Calculated properties

| Formula | Space group | System | Method | Result |
|---|---|---|---|---|
| trigonal tungsten triboride (WB<sub>3</sub>) | P-3m1 | - | r²SCAN | magnetization M 0.00 μB per atom |
| tetragonal LiGeBS<sub>4</sub> | I-4 | - | r²SCAN | modulus of rigidity (G) 26 GPa; modulus of elasticity in tension 66 GPa |
| monoclinic Tl<sub>4</sub>ZnNb<sub>2</sub>O<sub>8</sub> | C2/m | - | r²SCAN with independent particles and HSE06's gap, at 589 nm | refractive-index anisotropy Δn at 589 nm (when below the direct energy gap) 0.027; n at 589 nm (for ħω < direct E<sub>g</sub>) 2.21 |
| MgHgCd2Se4 | I-42m | - | r²SCAN+rVV10 | calculated density 5.70 g/cc; energy above the convex hull of competing phases 18 meV atom⁻¹; cohesive energy E<sub>c</sub> 2.78 eV/atom |
| monoclinic ThHfO<sub>4</sub> | P2<sub>1</sub>/c | start: r²SCAN, carriers: holes | G0W0 from r²SCAN, with spin-orbit coupling where it matters, averaged at 300 K, over all directions | average hole effective mass (G0W0) 5.65 m₀ |
| NaTl2LaS3 | P21/m | - | r²SCAN+rVV10 | magnetization M 0.00 μB per atom |
| tetragonal Sc<sub>4</sub>GeS<sub>3</sub> | I4/mmm | - | r²SCAN | r2SCAN resistivity of a square wire of width 8 nm at room temperature, including any spin-orbit correction 35.4 μΩ·cm; r2SCAN Drude scattering time τ of electrons at room temperature, including any SOC correction 10.6 fs; phonon-limited resistivity at 77 K from the Ziman formula (r2SCAN, including any spin-orbit correction) 2.43 μΩ·cm; plasma frequency (r2SCAN, with any SOC correction) 4.59 eV; r2SCAN phonon-limited temperature coefficient of resistivity α at room temperature with any correction for spin-orbit coupling 0.383 % per K; electrical resistivity anisotropy ratio (max/min) 1.03 |
| orthorhombic CaVO<sub>3</sub> | - | - | r²SCAN | maximum local moment m<sub>max</sub> 0.81 Bohr magnetons; saturation magnetisation μ_0M_s 0.22 T; magnitude of the spin polarization at the Fermi level 100 %; energy advantage of parallel spin alignment over the best alternative arrangement 11 meV per magnetic atom |
| hexagonal Ti<sub>2</sub>InO | P6<sub>3</sub>/mmc | spin-orbit: if heavy | r²SCAN | ω<sub>log</sub> (r2SCAN, with any SOC correction) 16.7 meV; clean-limit λ<sub>L</sub> (r2SCAN, SOC-corrected where applicable) 100 nm; intrinsic coherence length ξ<sub>0</sub> (r²SCAN, SOC-corrected where applicable) 10 nm; relative width of the superconducting gap distribution on the Fermi surface in r2SCAN, with any spin-orbit coupling correction 34 %; λ⟨ω²⟩ (r2SCAN, with any SOC correction) 678 meV² |
| CaBeSi | P-6m2 | - | r²SCAN+rVV10 | calculated density 2.25 g/cc; cohesive energy E<sub>c</sub> 4.02 eV/atom; DOS(E<sub>F</sub>) 0.352 per eV per atom |
| rhombohedral TiNb<sub>2</sub>Cu | R-3m | - | r²SCAN | ΔE<sub>f</sub> 0.04 eV/atom |
| cubic Cu<sub>4</sub>TiSe<sub>4</sub> | P-43m | temperature: 300 | derived from AMSET without the carriers' screening of phonons (r²SCAN's bands fitted to HSE06's, with spin-orbit coupling), and from the phonons' Boltzmann equation (r²SCAN) | maximum figure of merit zT under electron doping at room temperature based on the computed lattice thermal conductivity 0.36 |
| orthorhombic VB<sub>4</sub> | Immm | - | r²SCAN | calculated density 4.00 g/cc; energy above the convex hull of competing phases 144 meV atom⁻¹; cohesive energy E<sub>c</sub> 6.21 eV/atom; DOS(E<sub>F</sub>) 0.31 per eV per atom |
| LaInN2 | R-3m | temperature: 300 | r²SCAN | max. principal κ<sub>L</sub> (300 K, BTE, r2SCAN) 4.12 W/m-K; lattice contribution to the thermal conductivity at room temperature (directional average, single isotope per element, r2SCAN + BTE) 4.03 W/m-K; four-phonon contribution to the total scattering rate of heat-carrying phonons at room temperature (r2SCAN) 14 %; cutoff MFP giving half of the total lattice thermal conductivity at room temperature by the BTE with the r2SCAN meta-GGA 8.9 nm; κ<sub>L</sub> along a at room temperature (BTE, r2SCAN) 3.99 W/m-K; r2SCAN lattice thermal conductivity κ<sub>L</sub> in the b direction at room temperature from the phonon Boltzmann equation 3.99 W/m-K |
| rhombohedral Ti<sub>2</sub>CN | R-3m | - | r²SCAN | mean interband contribution to Im ε between 800 and 2500 nm 4.8; average C<sub>abs</sub>/V of a small sphere in water (λ = 700–1350 nm) 14.3 μm² per μm³; average C<sub>abs</sub>/V of a small sphere in water (λ = 400–700 nm) 12.9 μm² per μm³ |
| Ho5YN4 | P-3m1 | - | r²SCAN | volume 17.9 Å³/atom |
| rhombohedral CsW<sub>3</sub>Br<sub>3</sub>Cl<sub>4</sub> | R3 | temperature: 300 | Boltzmann equation in PET-MAD, on a structure that the potential relaxed and DFT didn't | proportion of lattice thermal conductivity due to interband phonon tunnelling at room temperature (Boltzmann transport, machine-learned interatomic potential) 59.79 %; relative contribution of four-phonon processes to the scattering of heat-carrying modes at room temperature, from the Boltzmann transport equation with a machine-learned potential 19.3 %; phonon mean free path at which the normalized cumulative κ<sub>L</sub> reaches 0.5 (BTE with an MLFF, T = 300 K) 7.5 nm; lattice thermal conductivity κ<sub>a</sub> at room temperature (Boltzmann transport, ML potential) 0.19 W/m-K; bb component of the lattice thermal conductivity tensor at room temperature (BTE with MLIP force constants) 0.19 W/m-K; c-axis lattice thermal conductivity at room temperature from the Boltzmann transport equation with a machine-learned potential 0.14 W/m-K |
| orthorhombic Cu<sub>2</sub>Be<sub>13</sub>Te<sub>14</sub>(0 1 0) | P222<sub>1</sub> | - | r²SCAN+rVV10 | surface formation energy 0.66 J/m^2 |
| monoclinic Be<sub>2</sub>B<sub>2</sub>O<sub>5</sub> | C2 | temperature: 300 | r²SCAN | r2SCAN BTE lattice thermal conductivity along c at room temperature 57.19 W/m-K |
| cubic Cu<sub>7</sub>Cd<sub>6</sub> | I-43m | - | r²SCAN | ΔE<sub>f</sub> 0.04 eV/atom |
| rhombohedral Li<sub>2</sub>YZr<sub>2</sub>N<sub>4</sub> | R-3m | - | r²SCAN | calculated density 5.49 g/cc; energy above the convex hull of competing phases 9 meV atom⁻¹; cohesive energy E<sub>c</sub> 5.80 eV/atom; DOS(E<sub>F</sub>) 0.11 per eV per atom |
| tetragonal Zr<sub>3</sub>SnO<sub>8</sub> | I-42m | - | HSE06 | calculated energy gap 5.50 eV |
| hexagonal Zr<sub>2</sub>SiSe | P6<sub>3</sub>/mmc | spin-orbit: if heavy | r²SCAN | phonon-limited resistivity at room temperature along the most conductive direction (r2SCAN, with any spin-orbit correction) 25.38 μΩ·cm; maximum-to-minimum directional resistivity ratio from r2SCAN with any spin-orbit coupling correction 1.48; phonon-limited resistivity at 77 K from the Ziman formula (r2SCAN, including any spin-orbit correction) 4.03 μΩ·cm; r2SCAN phonon-limited temperature coefficient of resistivity α at room temperature with any correction for spin-orbit coupling 0.373 % per K; Drude scattering time τ at room temperature 19.4 fs; Drude plasma frequency calculated with r2SCAN 2.98 eV |
| tetragonal Pd<sub>2</sub>AgZn | P4/mmm | - | r²SCAN | magnetization M 0.00 μB per atom |
| cubic pyrochlore yttrium pyrogermanate | - | temperature: 300 | r²SCAN | max. principal κ<sub>L</sub> (300 K, BTE, r2SCAN) 7.69 W/m-K; lattice contribution to the thermal conductivity at room temperature (directional average, single isotope per element, r2SCAN + BTE) 7.74 W/m-K; relative weight of four-phonon processes in the scattering of heat-conducting phonons at room temperature (r2SCAN Boltzmann transport) 5.9 %; cutoff MFP giving half of the total lattice thermal conductivity at room temperature by the BTE with the r2SCAN meta-GGA 47.1 nm; κ<sub>L</sub> along a at room temperature (BTE, r2SCAN) 7.69 W/m-K; r2SCAN lattice thermal conductivity κ<sub>L</sub> in the b direction at room temperature from the phonon Boltzmann equation 7.69 W/m-K |
| cubic SrCdSi(2 1 0) | F-43m | - | r²SCAN+rVV10 | surface formation energy 0.90 J/m^2 |
| orthorhombic LaAlS<sub>3</sub> | Pnma | - | HSE06 | calculated energy gap 1.46 eV |
| trigonal Ac<sub>4</sub>OsCI<sub>2</sub> | P-3m1 | spin-orbit: if heavy | Eliashberg theory (on r²SCAN's linear response, with PBEsol's spin-orbit correction) | intrinsic coherence length ξ<sub>0</sub> (r²SCAN, SOC-corrected where applicable) 808 nm; electron–phonon coupling constant times mean square phonon energy 120 meV² |
| Na6MgBr8 | Fm-3m | temperature: 300 | Boltzmann equation in the hybrid HSE06 | average phonon linewidth-to-frequency ratio at room temperature from the Boltzmann transport equation with HSE06 9.81 % |
| orthorhombic copper(I) perrhenate (CuReO<sub>4</sub>) | Cmcm | (0 1 0) slab | r²SCAN+U | ionisation energy 6.16 eV |
| cubic Ba<sub>4</sub>Pd<sub>6</sub>Sb<sub>17</sub> | I-43m | - | r²SCAN | magnetization M 0.00 μB per atom |
| cubic PbTe<sub>2</sub> | Pa-3 | - | r²SCAN | energy above the convex hull of competing phases 48 meV atom⁻¹ |